Simulation summary

Task: estimate the r2SCAN+rVV10 result for Co-doped tetragonal (P42/nmc) ZrO$_{2}$ with Co on 6.25% of cation sites and compensating vacancies on 3.12% of O sites (fully relaxed Zr$_{30}$Co$_{2}$O$_{62}$ supercell, one special quasi-random structure).
Answer: Bader charge of Co (average) 1.38 e, Bader charge of Zr (average) 2.69 e and Bader charge of O (average) -1.35 e

Task: estimate the DFT (r2SCAN) result for cubic cobalt monoaluminide (CoAl) (Pm-3m, no. 221) (remark: run without spin, though r2SCAN would give the crystal moments).
Answer: mean Bader charge on cobalt -2.05 e and mean Bader charge on aluminum 2.05 e